Calculated properties

Sn2Ge2BSi7 in Cm, dopants far apart by DFT (PBEsol) (remark: doubtful: the reference from which the result counts may be unsound) -> E_int of the pair (< 0 for attraction) -0.074 eV
KMgAuSe2 in P2/c, neutral oxygen interstitial defect, 30-atom host supercell, chemical potentials taken from the elemental phases by vdW-DF-cx (remark: doubtful: it includes the strain energy of another functional's geometry) -> defect formation enthalpy ΔHf -1.33 eV
Mn3PtS8 in R-3m, neutral sulfur vacancy defect (next to 2 Mn and 1 Pt), 24-site supercell by DFT-LDA (remark: doubtful: the moment doesn't fit the electron count, so bands are partly filled on this k-mesh) -> total spin moment ms of the cell 17.65 μ_B, maximum local spin moment 3.128 μ_B
P2Se in P21/m, selenium-site iodine, on 1 of 8 sublattice sites by DFT-LDA (remark: doubtful: it includes the strain energy of another functional's geometry) -> ΔE_sub 0.29 eV
Zn8S3Se4Te in Pm by HSE06 hybrid DFT -> calculated width of the largest electronic gap close to EF 1.872 eV, calculated E_gap (HOMO-LUMO) 1.872 eV
SbP in R3m, sheet, 1 layer by PBEsol+D3(BJ) (remark: doubtful) -> IP 5.08 eV
LiFeSn2O6 in C2/c by r2SCAN meta-GGA (remark: not the ground state) -> maximum local spin moment 4.033 μ_B
MgLaIrGe2, film, in (100) orientation,, around 12 Å in thickness by rev-vdW-DF2 -> work function Φ 3.72 eV
Ti3MnCr4 in Im-3m by MACE-MPA-0 (machine-learned potential) -> bulk elastic modulus 133 GPa
Ti2Nb2In, (010) film, about 11 Å thick (on the ordered crystal's own axes), with Al for the outermost In by DFT (PBEsol) -> total magnetic moment per atom 0.02 μ_B/atom
Hf4TaN4 in I4/m, (001) surface, 4.5 Å slab by WC -> near-Fermi-level density of states (DOS, window half-width ≈ 0.2 eV) 0.511 states/eV per atom
CaMgSn6 in P4/mmm, neutral antisite calcium on the magnesium sublattice, 32-site supercell by r2SCAN meta-GGA -> mean outward relaxation of the nearest neighbours around the defect 0.068 angstrom, maximum host-atom displacement Δr_max 0.075 angstrom
CrAl8 in I4/mmm, neutral aluminum vacancy defect (next to 10 Al and 2 Cr), in the chromium-rich limit, using a cell of 27 atoms by HSE06 hybrid DFT (remark: doubtful: it includes the strain energy of another functional's geometry) -> defect formation enthalpy ΔHf 0.77 eV
MgAg5Bi2Se8 in P1, short dopant–dopant distance by SG4 (remark: doubtful: it includes the strain energy of another functional's geometry) -> E_int of the pair (< 0 for attraction) -0.058 eV
TaIr in Pmma, (100) surface, 6.9 Å slab by mBEEF (remark: doubtful: it includes the strain energy of another functional's geometry) -> surface energy per unit area 2.68 J/m2
AgTaCl6 in R-3, silver-site gold, on 1 of 4 sublattice sites by WC (remark: doubtful: it includes the strain energy of another functional's geometry) -> ΔE_sub 1.32 eV
protactinium tetrachloride, film, in (001) orientation,, around 8 Å in thickness by DFT (PBEsol) -> lattice parameter a 8.290 angstrom, unit cell dimension b 8.290 angstrom, average nearest-neighbour interatomic distance 2.628 angstrom, geometric thickness (center to center of the outermost atoms) 6.223 angstrom
KRhSe2 in P-3m1, (10-10) surface, 16.5 Å slab by r2SCAN meta-GGA -> IP 3.68 eV
FrTlCl3 in R-3, francium-site barium, on 1 of 6 sublattice sites by DFT (PBEsol) (remark: doubtful: the result may have an error that comes from the set-up or the analysis) -> average distance from the impurity site to the 12 nearest atoms 3.661 angstrom
Sr2YScAg2S2Se4 in C2/m by BLYP -> enthalpy of formation -1.62 eV/atom
Sc5IrNi4 in P4/mmm, (110) surface, 6.6 Å slab by DFT (PBEsol) -> surface energy per unit area 1.61 J/m2
Ru2Al3 in I4/mmm, Cd substituting for Ru, 1 in 10 by vdW-DF3-opt1 -> near-Fermi-level density of states (DOS, window half-width ≈ 0.4 eV) 0.285 states/eV per atom
BaSr2Pd in Cmcm, strontium-site sodium, on 1 of 12 sublattice sites by DFT-LDA (remark: doubtful: it includes the strain energy of another functional's geometry) -> ΔE_sub 0.24 eV
scheelite-type calcium molybdate, molybdenum-site lead, on 1 of 8 sublattice sites by DFT (PBEsol) -> ΔE_sub 9.46 eV